First-principles data

Within PBEsol, a Ga-for-Si substitution in 3C-SiC in #216 (substitution level 1/27) (remark: doubtful: the moment doesn't fit the electron count, so bands are partly filled on this k-mesh) is found to have a net spin magnetic moment per cell of 0.778 Bohr magnetons and a maximum site-projected spin moment of 0.028 Bohr magnetons.
Within PBEsol, a Si-for-As substitution in löllingite (FeAs2) (substitution level 1/16) is found to have a theoretical energy separation between the highest filled and lowest empty states of 0.000 eV.